DFT results

the reaction Ir(EtCp)(chd)* → Ir(cyclo[C(CHCH3)CHCHCHCH])(chd)* + H* on Ir(211) precovered with 7.7 O per nm² (1.82 nm² cell, chd: 1,3-cyclohexadiene) was studied in harmonic transition-state theory on r2SCAN+rVV10//rev-vdW-DF2 (remark: the same calculation in rev-vdW-DF2 missed its lab check on clean surfaces' barriers; an adsorbate's ring lies on the surface, and has nearly left its metal; DFT didn't follow the whole path; may be too fast, as any rise to the separated fragments isn't counted), where its log10 of the forward rate constant in s⁻¹ at 200 °C equals 2.1, its log10 of the forward rate constant in s⁻¹ at 300 °C equals 3.9 and its log10 of the forward rate constant in s⁻¹ at 400 °C equals 5.3.